Computed values

DFT-r2SCAN gives Pt2 Rh1 Sn2 Y3 Zn1 [Amm2, #38] an Y 4d orbital occupancy per atom of 2.1, an occupied Y 4d band center relative to the Fermi level of -2.61 eV, a Rh 4d orbital occupancy per atom of 8.5, an occupied Rh 4d band center relative to the Fermi level of -2.41 eV, a Pt 5d orbital occupancy per atom of 9.0 and an occupied Pt 5d band center relative to the Fermi level of -3.49 eV.